DFT results

[HSE06] IrPt2(10-10) surface (P-3m1, #164), slab thickness = 21.5 Å: theoretical band-gap energy = 0.0 eV
[HSE12s] Ni7Zn3(100) surface (C2/m, #12), slab thickness = 12.4 Å: theoretical band-gap energy = 0.0 eV
[r²SCAN] Ti2N2S (P6_3/mmc, #194), P at the S position, 1 of 6 replaced: unit cell dimension a = 3.385 Å, unit cell dimension c = 12.19 Å, mean distance between the dopant and its 12 nearest neighbours = 2.815 Å, ΔV/V (per-atom volumes) = 0.172 %
[WC] CsSrCO3F (Amm2, #38), La at the Sr position, 1 of 4 replaced (remark: doubtful: it includes the strain energy of another functional's geometry): substitution energy E_sub = 2.1 eV